Computed values

r2SCAN+rVV10 run on unpassivated, adsorbate-free Si(001) surface, 2×1, reaction SiHCl3(g) → SiCl3* + H* (dissociative adsorption) at the two atoms of one dimer (bare Si and bare Si), 2.36 nm² surface cell finished: transition-state interatomic distance of the Si–Si bond made in the reaction = 3.01 angstrom, d(H–Si) at the TS (bond formed) = 1.71 angstrom, d(Si–H) at the TS (bond cleaved) = 1.59 angstrom, lower bound on the imaginary mode frequency at the first-order saddle point = 119 cm^-1